PET-OMAD-S (machine-learned potential) predicts that orthorhombic CuRh5Y6 (Cmmm) has a volume per atom of 19.4 Å³/atom.
r²SCAN gives monoclinic CsCu2Se6Ti2Tl (Pm) a ρ_calc of 5.772 g cm⁻³, a ⟨d_NN⟩ of 2.624 Å, a cell length a of 8.783 Å, a b of 3.793 Å, a c lattice constant of 9.864 Å and a ∠(a, c) of the conventional cell of 115.2 deg.
LDA predicts that a sheet of In4Se3S (Pm) (1 layer) (remark: doubtful) has an ionization energy of 6.06 eV.
PBEsol gives Ru substituting for Y in rock-salt YN (Fm-3m) (6.25% Ru) a net spin magnetisation per cell of 1 μ_B and a maximum local spin moment of 0.502 μ_B.
HISS gives a neutral Ag vacancy (site 2 of 2) in monoclinic Ag2Ni3Pd3Sn4 (P2/m) (supercell of 24 atoms) a density of states within about 0.4 eV of the Fermi energy of 0.251 states/eV per atom.
PBEsol predicts that Zn substituting for Nb in WC-type NbN (P-6m2) (12.5% Zn) has a density of states within about 0.4 eV of the Fermi energy of 0.418 states/eV per atom.
PBEsol gives a (100) film of ZrPd2Cu (about 8 Å thick ({110} on the underlying tetragonal axes), with Ag for the outermost Cu) an electron work function of 4.31 eV.
r²SCAN gives a Ca dopant on a Tl site in monoclinic Cl8Hg2PdTl2 (C2/m) (1 out of 4) (remark: doubtful) a maximum local spin moment of 0.469 μ_B.